{"formula": "IrScZn", "sg": "Pnma, #62", "xc": "the learned potential PET-MAD, at its own relaxed structure and not DFT's", "MLIP-relaxed volume [Å³/atom]": 16.83, "MLIP formation energy (MLIP-relaxed structures) [eV/atom]": -0.751, "MLIP energy above competing phases (MLIP-relaxed structures) [meV per atom]": 43}
{"formula": "CaPt", "sg": "Pm-3m, #221", "xc": "the learned potential PET-MAD, at its own relaxed structure and not DFT's", "MLIP-relaxed volume [Å³/atom]": 20.71, "MLIP formation energy (MLIP-relaxed structures) [eV/atom]": -0.923, "MLIP energy above competing phases (MLIP-relaxed structures) [meV per atom]": 39}
{"formula": "Ca4Cu2AlSi3", "sg": "Amm2", "xc": "the learned potential PET-MAD, at its own relaxed structure and not DFT's", "MLIP-relaxed volume [Å³/atom]": 22.39, "MLIP formation energy (MLIP-relaxed structures) [eV/atom]": -0.450, "MLIP energy above competing phases (MLIP-relaxed structures) [meV per atom]": 43}
{"formula": "B2IrPt2", "sg": "R-3m, #166", "xc": "the learned potential PET-MAD, at its own relaxed structure and not DFT's", "MLIP-relaxed volume [Å³/atom]": 12.11, "MLIP formation energy (MLIP-relaxed structures) [eV/atom]": -0.203, "MLIP energy above competing phases (MLIP-relaxed structures) [meV per atom]": 80}
{"formula": "La2Nb4Si3", "sg": "I4/mmm, #139", "xc": "the learned potential PET-MAD, at its own relaxed structure and not DFT's", "MLIP-relaxed volume [Å³/atom]": 21.65, "MLIP formation energy (MLIP-relaxed structures) [eV/atom]": -0.420, "MLIP energy above competing phases (MLIP-relaxed structures) [meV per atom]": 234}
{"formula": "Th3Pb2C2", "sg": "R-3m", "xc": "the learned potential PET-MAD, at its own relaxed structure and not DFT's", "MLIP-relaxed volume [Å³/atom]": 24.27, "MLIP formation energy (MLIP-relaxed structures) [eV/atom]": -0.391, "MLIP energy above competing phases (MLIP-relaxed structures) [meV per atom]": 127}
{"formula": "CCl2LiTh2", "sg": "P-3m1, #164", "xc": "the learned potential PET-MAD, at its own relaxed structure and not DFT's", "MLIP-relaxed volume [Å³/atom]": 19.98, "MLIP formation energy (MLIP-relaxed structures) [eV/atom]": -1.450, "MLIP energy above competing phases (MLIP-relaxed structures) [meV per atom]": 27}